Compound, Symmetry, Theory, Remark, Formation enthalpy [eV/atom]
Ru2Au2CdGe, P-6m2, MACE-MPA-0 (machine-learned potential), -, 0.27
Sc2In3BN6, Cm, revPBE, doubtful: it includes the strain energy of another functional's geometry, -0.33
GeSi2N4, I-42d, RPBE, -, -0.48
GeSi5N8, Pm, PET-OMat-S+D3(BJ) (machine-learned potential), -, -1.09